First-principles data

formula & symmetry & system & method & remark & result & observed \\
\hline
zinc-blende indium mononitride & - & (110) surface plane, 8.8 Å thick & GGA-PBEsol & - & ionisation energy 5.24 eV & - \\
ZnSe (zinc monoselenide) & - & (110)-oriented film, thickness ~12 Å, Te replacing the outermost Se atoms & WC & - & electron affinity 3.77 eV & - \\
Al$_2$GaBN$_4$ & Pm & neutral Ga-site vacancy, 32-site supercell & rev-vdW-DF2 & - & total spin moment m$_s$ of the cell 3 Bohr magnetons; maximum spin magnetic moment on a single atom 0.449 Bohr magnetons & - \\
CuPt-ordered GaInSb$_2$ & - & - & GGA-PBEsol & - & a-axis length 4.465 Å; unit cell dimension c 21.98 Å & - \\
ZnCaO$_2$ & P3m1 & Cu incorporated on the Ca sublattice (site 1 of 3), 1 of 12 replaced & HSE06 & - & computed maximum bandgap in the neighbourhood of the Fermi energy 1.374 eV; computed energy of the lowest unoccupied state relative to the highest occupied state 0.000 eV; total spin moment m$_s$ of the cell 1 Bohr magnetons; maximum spin magnetic moment on a single atom 0.623 Bohr magnetons & - \\
anatase TiO2 & I41/amd & - & HSE06 & - & computed minimum vertical band gap 3.919 eV & smallest direct gap 3.5 eV (anatase) \\
Cd$_2$PI & P3m1 & (11-20) surface plane, 8.7 Å thick & PBEsol+D3 & - & ionisation energy 5.29 eV & - \\
InAl$_3$O$_6$ & Cm & - & GGA-PBE & - & ρ 4.450 g/cc; average nearest-neighbor distance ⟨d$_{NN}$⟩ 1.834 Å; a-axis length 12.40 Å; lattice parameter b 3.070 Å; unit cell dimension c 5.865 Å; β (conventional cell) 102.8 deg & - \\
SnPdTh & F-43m & - & GGA-PBEsol & - & formation energy -0.89 eV per atom & - \\
Th2CeO6 & Immm & (001) surface, 11.7 Å film & HSE06 & - & computed bandgap 3.33 eV & - \\
Ti$_3$S$_5$Se & - & atomically thin sheet & GGA-PBEsol & - & a-axis length 3.366 Å; lattice parameter b 17.54 Å; height difference Δz between the highest and lowest atoms 3.029 Å & - \\
SnGe$_7$ & P3m1 & neutral Sn-site vacancy, 32-atom supercell, Sn-rich conditions & PET-OMat-S (machine-learned potential) & - & formation enthalpy 1.87 eV & - \\
hexagonal gallium monotelluride & P6$_3$/mmc & atomically thin sheet, 2L & PBE+D3(BJ) & - & ionisation energy 4.90 eV & GaTe (C2/m): ionisation energy 4.95 eV \\
HfZrO$_4$ (hafnium zirconate) & Pc & (010) surface plane, 15.1 Å thick & GGA-PBEsol & - & surface energy γ 1.90 J/m2 & - \\
Cr$_2$ZnO$_2$Se$_2$ & Cm & neutral Se-site vacancy (site 1 of 3), 28-site supercell & HSE06 & - & computed maximum bandgap in the neighbourhood of the Fermi energy 1.282 eV; computed energy of the lowest unoccupied state relative to the highest occupied state 1.282 eV; total spin moment m$_s$ of the cell 26 Bohr magnetons; maximum spin magnetic moment on a single atom 3.058 Bohr magnetons & - \\
MgZnO2 & P3m1 & (11-20) surface, 8.2 Å film & PET-OMat-S (machine-learned potential) & - & surface energy γ 1.13 J/m2 & - \\
Ge4SSe3 & Pm & - & rVV10 & - & compression modulus 29 GPa & - \\
BaSb$_2$ & C2/m & (010) surface plane, 7.7 Å thick & GGA-PBE & - & electron work function 3.28 eV & - \\
VF$_3$ (vanadium trifluoride) & R-3c & Hf incorporated on the vanadium sublattice, doped with 25% hafnium & GGA-PBE & doubtful & electronic DOS in a window of about ±0.4 eV centered on the Fermi energy 0.449 states/eV per atom; spin polarization near the Fermi level 100 % & - \\
NaI & Fm-3m & (110) surface, 6.8 Å film & PBE+D3(BJ) & - & ionisation energy 5.40 eV & NaI (Fm-3m): ionisation energy 7.26 eV (photoelectric threshold) \\
PaSO & F-43m & P incorporated on the S sublattice, 1 of 8 replaced & GGA-PBEsol & - & electronic DOS in a window of about ±0.4 eV centered on the Fermi energy 1.484 states/eV per atom & - \\
SnGeSSe & R3m & - & GGA-PBEsol & - & lowest ω$_{opt}$(Γ) (< 0 if imaginary) 61.76 cm^-1 & - \\
Y$_3$SiF$_5$ & P-62m & neutral Y-site vacancy, 27-site supercell & r²SCAN & doubtful & total spin moment m$_s$ of the cell 1 Bohr magnetons & - \\
Mo & - & (001) film, about 8 Å thick & LDA & - & electronic DOS in a window of about ±0.2 eV centered on the Fermi energy 1.410 states/eV per atom & - \\
TiSn$_2$GeSe$_8$ & P-4 & In incorporated on the Sn sublattice, 1 of 4 replaced & LDA & doubtful: the moment doesn't fit the electron count, so bands are partly filled on this k-mesh & total spin moment m$_s$ of the cell 0.739 Bohr magnetons; maximum spin magnetic moment on a single atom 0.046 Bohr magnetons & - \\
PdNiSi2 & Pmn21 & - & SevenNet-0 (machine-learned potential) & doubtful: it relaxed to a cell whose proportions differ from the given one's by over 8%; without LO-TO splitting & ω$_{max}$(Γ) 372 cm^-1 & - \\
CoAl (cobalt monoaluminide) & R-3m & neutral Co-site vacancy, 32-atom supercell, Co-rich conditions & PET-OMat-S (machine-learned potential) & - & formation enthalpy 1.36 eV & - \\
Y2GeI2 & R-3m & sheet, 1 layer & LDA & - & electron affinity 4.65 eV & - \\
AgMg$_2$ & I4/mmm & In incorporated on the Mg sublattice, 1 of 18 replaced & r²SCAN & doubtful & ΔE$_{sub}$ 0.08 eV & - \\
Re$_2$W & P-3m1 & - & r²SCAN & - & electronic DOS in a window of about ±0.4 eV centered on the Fermi energy 0.793 states/eV per atom & - \\
TaZrC$_2$ & P4/mmm & neutral Ta-on-Zr antisite, 32-site supercell & LDA & - & electronic DOS in a window of about ±0.4 eV centered on the Fermi energy 0.274 states/eV per atom & - \\
β-pentalithium aluminate & - & (010) surface plane, 12.8 Å thick & WC & - & ionisation energy 4.77 eV & - \\